Computed values

PmGdV$_{2}$O$_{8}$ (I-4m2, no. 119) / DFT (r2SCAN) / electron DOS effective mass: 0.76 m_e / N$_{C}$ (300 K): 1.7e+19 cm^-3 / energy offset of the next same-spin conduction band: 0.68 eV / separation between E$_{c}$↑ and E$_{c}$↓: 0.06 eV / hole eff. mass: 4.5 m_e / hole DOS effective mass: 6.9 m_e
Ti$_{2}$Mn$_{5}$AlB$_{2}$ (P4/mbm, no. 127) / DFT (r2SCAN) / modulus of the aluminum nuclear quadrupole coupling e²Qq/h: 1.29 MHz / highest NQR transition frequency for Al: 0.388 MHz / principal component of the electric field gradient at the boron site: -0.52 ×10²¹ V/m² / boron electric field gradient (EFG) asymmetry parameter: 0.12 / modulus of the boron nuclear quadrupole coupling e²Qq/h: 0.512 MHz / highest NQR transition frequency for B: 0.257 MHz
cubic CsSnI3 (Pm-3m) / r²SCAN+rVV10 / principal component of the electric field gradient at the cesium site: 0.00 ×10²¹ V/m² / principal component of the electric field gradient at the tin site: 0.00 ×10²¹ V/m² / principal component of the electric field gradient at the iodine site: 38.9 ×10²¹ V/m² / iodine electric field gradient (EFG) asymmetry parameter: 0.00 / modulus of the iodine nuclear quadrupole coupling e²Qq/h: 648 MHz / highest NQR transition frequency for I: 194 MHz
KTlHgSe$_{2}$ (Pccm, no. 49) / hybrid DFT (HSE06) / theoretical smallest direct gap: 2.23 eV / theoretical electronic band gap E$_{g}$ with SOC included: 2.07 eV / theoretical smallest same-k valence-to-conduction gap with SOC: 2.10 eV